Computed values

Calculations on cobalt disilicide (Fm-3m, cubic) (cubic fluorite phase, [221] tensile loading, zero lateral and shear stresses) with RPBE yield a true tensile stress (at 1% tensile strain) of 2.01 GPa, a true tensile stress (at 2.5% tensile strain) of 4.95 GPa, a true tensile stress (at 5% tensile strain) of 9.14 GPa, a true tensile stress (at 6.2% tensile strain) of 10.4 GPa, a true tensile stress (at 6.9% tensile strain) of 10.8 GPa and a true tensile stress (at 7.5% tensile strain) of 10.9 GPa.
With PBEsol, we obtain for Al (Fm-3m) (in tension along [100], other stresses relaxed) a true tensile stress (at 15% tensile strain) of 8.92 GPa and a true tensile stress (at 17.5% tensile strain) of 9.86 GPa.
Calculations on an ordered alloy with C substituting for 1 of 8 P atoms in indium monophosphide (F-43m, cubic) (F-43m In8P7C cell, zero net charge, [111] tensile loading, transverse and shear stresses relaxed) with PBEsol yield a true tensile stress (at 1% tensile strain) of 0.93 GPa, a true tensile stress (at 2.5% tensile strain) of 2.34 GPa, a true tensile stress (at 5% tensile strain) of 4.70 GPa, a true tensile stress (at 7.5% tensile strain) of 7.05 GPa, a true tensile stress (at 10% tensile strain) of 9.27 GPa and a true tensile stress (at 12.5% tensile strain) of 11.1 GPa.
With PBEsol, we obtain for elemental ruthenium (P63/mmc, hexagonal) (relaxed [0001] tensile loading at a fixed hydrostatic pressure of −2 GPa, stress and strain measured from equilibrium at that pressure) a true tensile stress (at 1% tensile strain) of 5.79 GPa, a true tensile stress (at 2.5% tensile strain) of 14.0 GPa and a true tensile stress (at 5% tensile strain) of 26.0 GPa.
With RPBE, we obtain for carbon (Fd-3m, cubic) (uniaxial tension along [100] superimposed on a constant hydrostatic pressure of 8 GPa, other stress components relaxed, stress and strain relative to the hydrostatic state) a true tensile stress (at 30% tensile strain) of 202.6 GPa, a true tensile stress (at 32.5% tensile strain) of 207.9 GPa, a true tensile stress (at 35% tensile strain) of 211.5 GPa, a true tensile stress (at 37.5% tensile strain) of 213.0 GPa, a true tensile stress (at 40% tensile strain) of 211.3 GPa and a true tensile stress (at 42.5% tensile strain) of 208.3 GPa.
Calculations on an ordered alloy with Pb on 1 of 16 Si sites in Si (Fd-3m) (neutral Si15Pb cell of symmetry F-43m, in tension along [111], other stresses relaxed) with PBEsol yield a true tensile stress (at 15% tensile strain) of 16.6 GPa, a true tensile stress (at 16.7% tensile strain) of 16.8 GPa, a true tensile stress (at 17.5% tensile strain) of 16.7 GPa, a true tensile stress (at 18.8% tensile strain) of 16.5 GPa and a true tensile stress (at 20% tensile strain) of 15.6 GPa.
With PBEsol, we obtain for an ordered alloy with Ca substituting for 1 of 8 Al atoms in aluminium nitride (P63mc, hexagonal) (wurtzite structure, neutral Al7CaN8 cell of symmetry Cm, in tension along [0001], other stresses relaxed) (remark: the cell distorts with no load, and only one orientation of that was followed) a true tensile stress (at 13% tensile strain) of 29.6 GPa, a true tensile stress (at 13.8% tensile strain) of 29.3 GPa and a true tensile stress (at 15% tensile strain) of 22.4 GPa.
Calculations on tantalum(III) nitride (P-6m2, hexagonal) (WC-type, [2-1-10] tension under a constant hydrostatic pressure of 4 GPa, other stress components relaxed, stress and strain relative to the hydrostatic state) with RPBE yield a true tensile stress (at 1% tensile strain) of 5.35 GPa, a true tensile stress (at 2.5% tensile strain) of 13.0 GPa, a true tensile stress (at 5% tensile strain) of 24.6 GPa, a true tensile stress (at 7.5% tensile strain) of 34.0 GPa, a true tensile stress (at 10% tensile strain) of 42.0 GPa and a true tensile stress (at 12.5% tensile strain) of 48.4 GPa.